First-principles data

amorphous Si3N4 with 4.3 NH2 and 4.3 NH per 100 Å² of surface, dimethylbis(methylcyclopentadienyl)hafnium adsorbed on a full inhibitor layer of acetic acid (bound by AcOH + NH2* → C2H3O2* + NH3; 4.3 per nm²), 1.16 nm² surface unit cell | transition-state theory on ωB97M-V//r2SCAN+rVV10 (remark: not checked against measurements; one patch of a glass that a learned potential made; the slab has a lower form; with estimated vibrations) | kB T² d ln k_des/dT for molecular desorption at 250 °C: 0.96 eV | log10(k_des/s⁻¹) for molecular desorption at 150 °C: 6.9 | log10(k_des/s⁻¹) for molecular desorption at 250 °C: 9.1 | log10(k_des/s⁻¹) for molecular desorption at 350 °C: 10.6
amorphous SiO2 with 4.1 OH per nm², carrying the product of O-H* + Mo(PhEt)2 → O-Mo(PhEt)(PhEt·H)*, H2 adsorbed, 1.45 nm² surface unit cell | transition-state theory on optB88-vdW//r2SCAN+rVV10 (remark: not checked against measurements; one patch of a glass that a learned potential made; the precursor's own reaction is doubtful; the slab has a lower form) | kB T² d ln k_des/dT for molecular desorption at 250 °C: 0.01 eV | log10(k_des/s⁻¹) for molecular desorption at 150 °C: 12.7 | log10(k_des/s⁻¹) for molecular desorption at 250 °C: 12.7 | log10(k_des/s⁻¹) for molecular desorption at 350 °C: 12.7 | log10(k_des/s⁻¹) for molecular desorption at 450 °C: 12.7
clean (110) facet of W, diethyl sulfide adsorbed, 1.13 nm² surface unit cell | transition-state theory on rev-vdW-DF2//r2SCAN+rVV10 (remark: this method missed its lab check on desorption) | kB T² d ln k_des/dT for molecular desorption at 250 °C: 2.08 eV | log10(k_des/s⁻¹) for molecular desorption at 150 °C: -7.4 | log10(k_des/s⁻¹) for molecular desorption at 250 °C: -2.7 | log10(k_des/s⁻¹) for molecular desorption at 350 °C: 0.5 | log10(k_des/s⁻¹) for molecular desorption at 450 °C: 2.8
bare Ru(0001), bis(ethylcyclopentadienyl)ruthenium adsorbed on a full inhibitor layer of N,N-dimethylaniline (bound by PhNMe2 → C8H10N* + ½ H2; 1.9 per nm²), less one molecule per cell,, 1.57 nm² cell | transition-state theory on rev-vdW-DF2//r2SCAN+rVV10 (remark: not checked against measurements; with estimated vibrations) | kB T² d ln k_des/dT for molecular desorption at 250 °C: 0.76 eV | log10(k_des/s⁻¹) for molecular desorption at 150 °C: 9.1 | log10(k_des/s⁻¹) for molecular desorption at 250 °C: 10.9 | log10(k_des/s⁻¹) for molecular desorption at 350 °C: 12.1
amorphous Al2O3 with 7.2 OH per nm², RuO4 adsorbed, 1.11 nm² cell | transition-state theory on r2SCAN+rVV10 (remark: not checked against measurements; includes a surface proton's move; one patch of a glass that a learned potential made; the slab has a lower form) | kB T² d ln k_des/dT for molecular desorption at 250 °C: 0.83 eV | log10 of the prefactor of molecular desorption in s⁻¹ at 250 °C: 15.9 | log10(k_des/s⁻¹) for molecular desorption at 150 °C: 6.0 | log10(k_des/s⁻¹) for molecular desorption at 250 °C: 7.9 | log10(k_des/s⁻¹) for molecular desorption at 350 °C: 9.2 | log10(k_des/s⁻¹) for molecular desorption at 450 °C: 10.1
bare Mo(110), bis(acetylacetonato)dioxomolybdenum adsorbed on a full inhibitor layer of aniline (bound by aniline → C6H6N* + ½ H2; 2.6 per nm²), less one molecule per cell,, 1.54 nm² cell | transition-state theory on rev-vdW-DF2//r2SCAN+rVV10 (remark: not checked against measurements; with estimated vibrations) | kB T² d ln k_des/dT for molecular desorption at 250 °C: 4.96 eV | log10(k_des/s⁻¹) for molecular desorption at 150 °C: -36.9 | log10(k_des/s⁻¹) for molecular desorption at 250 °C: -25.5 | log10(k_des/s⁻¹) for molecular desorption at 350 °C: -17.9
a-HfO2 slab with 6.7 surface OH per nm², methoxo(methyl)bis(methylcyclopentadienyl)hafnium adsorbed on a full inhibitor layer of butylphosphonic acid (bound by BuPO3H2 + OH* → PC4H10O3* + H2O; 3.3 per nm²), 1.19 nm² surface unit cell | transition-state theory on ωB97M-V//r2SCAN+rVV10 (remark: not checked against measurements; one patch of a glass that a learned potential made; with estimated vibrations) | kB T² d ln k_des/dT for molecular desorption at 250 °C: 0.95 eV | log10(k_des/s⁻¹) for molecular desorption at 150 °C: 7.4 | log10(k_des/s⁻¹) for molecular desorption at 250 °C: 9.6 | log10(k_des/s⁻¹) for molecular desorption at 350 °C: 11.1
bare TiN(100), benzoic acid adsorbed, 1.16 nm² cell | transition-state theory on rev-vdW-DF2//r2SCAN+rVV10 (remark: not checked against measurements) | kB T² d ln k_des/dT for molecular desorption at 250 °C: 1.40 eV | log10(k_des/s⁻¹) for molecular desorption at 150 °C: 1.9 | log10(k_des/s⁻¹) for molecular desorption at 250 °C: 5.1 | log10(k_des/s⁻¹) for molecular desorption at 350 °C: 7.3 | log10(k_des/s⁻¹) for molecular desorption at 450 °C: 8.8